Calculated properties

formula	space group	system	functional	remark	result
a free-standing (111) film of 5 cation layers cut from monoclinic (P21/c) Hf0.5Zr0.5O2	-	Hf and Zr in alternate planes, at -1.5% biaxial strain, bare	r2SCAN+rVV10	not checked against measurements	mean bond length in cation plane 1 from the higher-E_vac surface 2.098 Å; mean bond length in cation plane 2 from the higher-E_vac surface 2.120 Å; mean bond length in cation plane 3 from the higher-E_vac surface 2.122 Å; mean bond length in cation plane 4 from the higher-E_vac surface 2.120 Å; mean bond length in cation plane 5 from the higher-E_vac surface 2.101 Å
β-Si₃N₄(0001) with 6.0 NH₂/nm² and 6.0 NH/nm²	-	band of the N-H stretch of weakly hydrogen-bonded NH bonded to two Si (one mode per cell) at the reacting site before the step N-H* + SiH3(NiPr2) → N-SiH3* + HNiPr2, 1.5 nm² supercell	r2SCAN+rVV10	not checked against measurements	absolute IR intensity A per cell (E-field perpendicular to the surface) 11 km/mol
titanium mononitride (TiN)	No. 225	isolated 1.91 nm thick (100) slab, thickness of 9 atomic planes	PBEsol on rescaled r2SCAN geometries	not checked against measurements	excess energy with respect to bulk at 0 K 0.091 eV/atom; excess energy normalized by the nominal surface area at 0 K 1.48 J/m²
amorphous In-Ga-O with In:Ga = 1:5	-	O atom (bonded to 1 In and 3 Ga; to 1 In and 2 Ga without the defect; 3.07 Å from the defect) at an O vacancy holding two H (charge +2; as one H on metal and a hydroxyl; the missing O was bonded to 3 Ga; nearest metals Ga at 2.0 Å, Ga at 2.2 Å, Ga at 2.6 Å, Ga at 3.2 Å and Ga at 3.4 Å)	r2SCAN	such values missed their lab check; a learned potential made the glass	C_Q (e²qQ/h) of ¹⁷O 3.26 MHz; electric field gradient asymmetry parameter 0.16
SrTiO₃ (perovskite, 4 f.u. cell, 1 Ba in place of Sr)	-	stress-free, space group Pm, pseudocubic axes a ≤ b ≤ c, single domain at 0 K and fixed strain	r2SCAN+rVV10 with PBEsol's Born charges and ε∞	this method missed its lab check; a lower form of the perovskite cell exists; functionals disagree over twofold along one direction; the cell is polar, so this may be a frozen ferroelectric's response; omits the quantum motion that keeps real SrTiO3 non-polar	lowest principal static dielectric constant 103; intermediate principal static dielectric constant 200; largest principal zero-frequency dielectric constant 482
gaseous Ru(dmae)⁻	-	quintet, anion of: (2-dimethylaminoethoxo)ruthenium	B2GP-PLYP-D3(BJ)//ωB97X-D3(BJ)	the singlet is spin-contaminated, so the true gap may differ much	E(singlet) − E(quintet) 0.45 eV
cristobalite-like germanium(IV) selenide	No. 122	Cl-for-Se substitution (Cl_Se)	r2SCAN+rVV10	-	d_NN(Cl–Ge) at q = +1 2.41 Å; displacement of Cl from the lattice site in charge state +1 0.32 Å; d_NN(Cl–Ge) at q = 0 2.21 Å; displacement of Cl from the lattice site in charge state 0 0.53 Å; d_NN(Cl–Ge) at q = -1 2.17 Å; displacement of Cl from the lattice site in charge state -1 0.92 Å
amorphous HfO₂ with 6.7 OH groups/nm²	-	C atom (bonded to 3 H and Al; 0.3 Å below the adsorbate-free surface's top heavy atom) of intact adsorbed AlMe2(OiPr), θ = 0.84 nm⁻²	r2SCAN ΔSCF on r2SCAN+rVV10 geometries	not checked against measurements; one small patch, and a learned potential made the glass	C 1s XPS chemical shift vs. gas-phase DMAI (its C bonded to 3 H and Al) -2.35 eV; initial-state part of the C 1s shift (relative to C bonded to 3 H and Al in gaseous AlMe2(OiPr)) -1.15 eV; final-state (screening) part of the C 1s shift (relative to C bonded to 3 H and Al in gaseous AlMe2(OiPr)) -1.20 eV
α-quartz SiO2(0001) with 9.7 geminal silanols per nm²	-	recoil ejection of Si(OH)2 from the surface, Si(OH)₂ launched as a whole along the outward normal, its Si having 2 bonds to surface O and lying 1.00 Å below the outermost atom, 1.44 nm² surface cell, T = 0 K	r2SCAN	on a coarse k-mesh that may miss the band edges	theoretical initial band gap of the slab (before the kick) 6.52 eV
m-ZrO₂(1̄11) hydroxylated with 4.5 bridging OH nm⁻²	-	reaction C4H9O2* + H2 → C4H10O2 + H* at a full inhibitor layer of butanal (bound by butanal + H* → C4H9O*; 3.0 per nm²), lateral cell area 1.33 nm², under 10 Pa of gas	transition-state theory on r2SCAN+rVV10	this method missed its lab check on layers' densities and losses; the reference surface relaxed to a lower form	activation energy for reaction out of the adsorbed state from the Arrhenius equation at 250 °C 1.25 eV; log10 of the pre-exponential factor for the reaction from the adsorbed state in s⁻¹ at 250 °C 10.8; log k (base 10, k in s⁻¹) for the surface reaction from the adsorbed state at 250 °C -1.3; log k_b (base 10, backward reaction, s⁻¹) at 250 °C 12.2; Arrhenius activation energy for desorption of the gaseous product at 250 °C 1.52 eV; log10 of the prefactor of desorption of the gaseous product in s⁻¹ at 250 °C 18.4
neutral S atom interacting with a neutral Fe atom in vacuum	-	state: lowest found, energy reference: free atoms	scalar-relativistic MP2	not checked against measurements	interaction energy at a separation of 0.2 Å 7956.4 eV; interaction energy at a separation of 0.25 Å 5039.9 eV; interaction energy at a separation of 0.3 Å 3292.3 eV; interaction energy at a separation of 0.35 Å 2236.3 eV; interaction energy at a separation of 0.4 Å 1561.6 eV; interaction energy at a separation of 0.45 Å 1117.4 eV
polar orthorhombic (Pca21) ZrO2 with Zn on 6.25% of the cation sites and compensating vacancies on 3.12% of the O sites	-	stress-free, one quasi-random Zr30Zn2O62 cell, single domain, axis 1 the long one and 3 along the polarization as counted from fluorite	LDA	not checked against measurements	stiffness tensor element c44 63 GPa; stiffness tensor element c55 69 GPa; stiffness tensor element c66 89 GPa
the gas-phase dissociation RuCp(allyl) → RuCp + allyl	-	-	B2GP-PLYP-D3(BJ)//ωB97X-D3(BJ)	not checked against measurements	bond dissociation energy D_0 4.10 eV
cleavage of hydrogen from surface-bound CH₃CH(CH₃)NCHCH₃, with CH₃CH(CH₃)NCCH₃ and H both staying adsorbed, on θ-CuAl₂(001) terminated by aluminum	-	-	optB88-vdW//rev-vdW-DF2	not checked against measurements	reaction energy E_rxn, non-interacting separate adsorbates 0.70 eV
the aqueous cleavage of the Ti-N bond of Ti(NH2)3-NHTi(NH2)3 (a cluster model of a nitrogen-rich nitride of Ti) by HF2⁻	-	3 further explicit waters, etchant at 1 mol/L, a path on which the metal first binds the new group	r2SCAN-D4/SMD//B3LYP-D4	this method missed its lab check; includes the metal's uptake of water; the metal may hold too few waters; forms with a further bridge, which can be much lower, were left out	G(reactant complex) − G(separated reactants) at 25 °C -340.0 kJ/mol; ΔG of TS1 for Ti-F bond formation at 25 °C with respect to the separate reactants -321.7 kJ/mol; Gibbs free energy of the intermediate (bond intact, new non-water ligand on the metal) relative to the separated reactants at 25 °C -363.3 kJ/mol; G(TS2) − G(separated reactants) for the Ti–N bond-breaking step at 25 °C -333.7 kJ/mol; ΔG of the product complex vs. separated reactants (25 °C) -399.5 kJ/mol
ruthenium metal (Ru)	No. 194	(101̄0) face, no reconstruction, short-d_12 terrace termination	PBEsol	not checked against measurements	E_surf 3.4 J/m²
wurtzite GaN	P63mc	Al on Ga's site next to a vacancy of Ga, charge -1, spin 1, about C1 symmetry, nucleus: Ga with 4 N at 1.92 to 1.96 Å, 1.92 Å from the atom with the most spin, the 3rd highest in isotropic coupling's size of 3 such	r2SCAN on HSE06 geometries	-	⁶⁹Ga quadrupole coupling constant 10.6 MHz; integrated spin magnetization in the atom's Voronoi volume -0.006 electrons
Sc-doped polar orthorhombic HfO₂ (Pca2₁) with Sc on 12.5% of cation sites and charge-compensating vacancies on 3.12% of O sites	-	zero pressure, single Hf₂₈Sc₄O₆₂ SQS realization, lowest switching path found with all atoms free to move independently, 32 f.u.	HSE06 on r2SCAN+rVV10 geometries	not checked against measurements	energy barrier for polarization reversal 36.2 meV per formula unit
Al(N(CH₃)₂)2* + TaCl₅* → Al(N(CH₃)₂)2Cl* + TaCl₄* on the Al-terminated Al₃Ta(110) surface	-	-	harmonic transition-state theory on RPBE//rev-vdW-DF2	a lower minimum lies just before the saddle	log10 of the site-normalized forward rate constant in s⁻¹ at unit coverages, 200 °C 9.1; log10 of the site-normalized forward rate constant in s⁻¹ at unit coverages, 300 °C 9.6; log10 of the site-normalized forward rate constant in s⁻¹ at unit coverages, 400 °C 9.9
perovskite SrTiO₃ with 1 Zn and 2 Nb both substituting for Ti per 4 formula units	-	relaxed to zero stress, lowest-energy configuration sampled, SG P1	PBEsol	not checked against measurements	softest optical mode frequency at Γ (20 atoms per cell, LO-TO splitting not included) 48 cm^-1; ω_max(Γ) (optical modes, 20-atom cell, no LO-TO splitting) 813 cm^-1
reaction Si3H8* → SiH3SiH2* + SiH3* on Mo/Si-terminated tetragonal MoSi2(110)	-	-	rev-vdW-DF2	it probably has a faster way to split	length of the breaking Si-Si bond at the TS 3.35 Å; abs(ν_imag) at the TS, rigid slab 28 cm^-1; net adsorbate charge at the transition state from Bader analysis -0.59 e; ΔZPE‡ (forward) 0.01 eV
CH₃I on Si-terminated C54-TiSi₂(111)	-	-	rev-vdW-DF2	-	change in zero-point energy upon adsorption 0.01 eV; Bader net charge Q_ads 0.00 e; work function change upon adsorption at one adsorbate per 1.36 nm² -0.45 eV; highest unscaled harmonic adsorbate frequency ω_max 3106 cm^-1
gas-phase ligand exchange InCp + AlCl3 → InCl + AlCpCl2	-	-	PBE0-D3(BJ)//ωB97X-D3(BJ)	not checked against measurements	reaction enthalpy ΔH_r (298 K) 16.8 kJ/mol
gaseous Ru(CO)(CNMe)	-	name: carbonyl(methyl isocyanide)ruthenium	ωB97M-V//ωB97X-D3(BJ)	a ground state's spin is unsure	Ru 4d character of the orbital vacated on vertical ionization 79 %; Ru 5s character of the orbital vacated on vertical ionization 16 %; root-mean-square radius of the orbital emptied on vertical ionisation 1.3 Å
a-InGaZnO₄ obtained at a quenching rate of 3 K ps⁻¹	-	Zn atom (with a share of the trapped electrons; neighbours O at 1.97, 2.03 and 2.18 Å; nearest metal Ga at 2.44 Å; 1.89 Å from the defect) at an O vacancy holding one H (charge -1; as H on metal; the missing O was bonded to 1 In, 1 Ga and 2 Zn; nearest metals Ga at 1.7 Å, Zn at 1.9 Å, In at 2.4 Å, Zn at 2.5 Å and Ga at 3.5 Å)	LAK ΔSCF on r2SCAN geometries	not checked against measurements; a learned potential made the glass; it may ionize in a larger cell; metals trap two of the electrons, and in HSE06 such forms are almost never as stable as charge +1; without the cell's charged background, about 0.2 eV higher per unit of positive charge	Zn 2p core-level shift (CLS) from the mean Zn binding energy in the pristine film -0.48 eV
clean Cu(111)	-	reaction [C2H3O2]* + Hf(NO3)4 → NO3* + [C2H3O2]Hf(NO3)3* at a full inhibitor layer of acetic acid (bound by AcOH → C2H3O2* + ½ H2; 6.7 per nm²), less one molecule per cell,, lateral cell area 1.48 nm², under 10 Pa of gas	transition-state theory on r2SCAN+rVV10	not checked against measurements; from a constrained structure, not a true saddle; the top may be a constrained point on the way into the layer; with estimated vibrations	log10 of the pre-exponential factor for the reaction from the adsorbed state in s⁻¹ at 250 °C 13.0; log k (base 10, k in s⁻¹) for the surface reaction from the adsorbed state at 250 °C 10.6
In₂O₃ in the amorphous phase	-	In atom (bonded to 6 O at 2.06 to 2.31 Å), sample 3, generated by quenching, no defect introduced	r2SCAN with semicore states	such values missed their lab check, which had only other elements; a learned potential made the glass	indium-115 quadrupolar coupling C_Q 305 MHz
CH3CH(CH3)O adsorbed on Ir(111)	-	-	r2SCAN+rVV10//rev-vdW-DF2	the same calculation in rev-vdW-DF2 missed its lab check	ΔE_f (vs. CH₄(g), H₂O(g), H₂(g)) 1.86 eV
a 2-atom W cluster on monolayer WS2	-	lowest form found, unreacted with the surface	r2SCAN+rVV10	this method missed its lab check; rests on an intact structure that is metastable against reacting with the surface	cluster binding energy per atom vs. separated adatoms on the surface (positive = bound) 1.43 eV; energy to remove one atom from the cluster as an isolated adatom 2.86 eV; energy per metal atom referenced to the bulk phase of the metal 5.50 eV; energy released per atom on forming the adsorbed cluster from free gas-phase atoms (positive if exothermic) 2.85 eV
rock-salt MgO supercell with 2 of its 16 Mg atoms replaced by Be	-	one quasi-random cell, (111) film clamped to the lattice of TiN, space group P1, pseudocubic axes a ≤ b ≤ c, single domain at 0 K and fixed strain	r2SCAN+rVV10 with PBEsol's Born charges and ε∞	this method missed its lab check; r2SCAN+rVV10 misses the rise in permittivity seen in real (Be,Mg)O films	orientationally averaged static dielectric constant 10.1; out-of-plane ε(0) 9.89; a-axis static dielectric constant 9.75; static κ along the b axis 9.81; static permittivity parallel to the c axis 10.7
scandium trialuminide (Al₃Sc)	No. 221	Ti-for-Al substitution (Ti_Al)	RPBE	it's magnetic in only some functionals	on-site magnetic moment of the Ti point defect, component along the net moment of the supercell 0.97 μ_B
wurtzite-structure GaN containing 16.7 at.% calcium and 16.7 at.% hafnium relative to total cations	-	film orientation (0001), 0% biaxial strain, Ga₃₂Ca₈Hf₈N₄₈ simulation cell, one quasi-random structure	r2SCAN	not checked against measurements	c-axis longitudinal acoustic velocity with piezoelectric stiffening 6.14 km/s